## CdIn4P4Se (R3m)
mBEEF results
remark: doubtful: it includes the strain energy of another functional's geometry
ΔEf: -0.37 eV atom⁻¹

## MgTlP (#129)
DFT (r2SCAN) results
ΔEf: -0.37 eV atom⁻¹